Calculated properties

Task: estimate the PBEsol ΔSCF on r2SCAN+rVV10 geometries result for a C atom (in C10H18HfNO; bonded to 3 H and N; one of 2 alike) of the adsorbed product of the step O-Hf(C5H5)(NMe2)2* + iPrOH → O-Hf(C5H5)(NMe2)(OiPr)* + HNMe2 (earlier: HfCp(NMe2)3 binds at O-H and loses NMe2 as HNMe2) on (101)-oriented α-cristobalite SiO<sub>2</sub> with a single-silanol surface concentration of 4.9 × 10¹⁴ cm⁻² (surface coverage 0.61 nm⁻²) (remark: its lab check passed, but had no case like this; the product may have lower forms).
Answer: C 1s core ionization energy (relative to the vacuum level of the surface with no adsorbate, calibrated using one experimental peak) 290.81 eV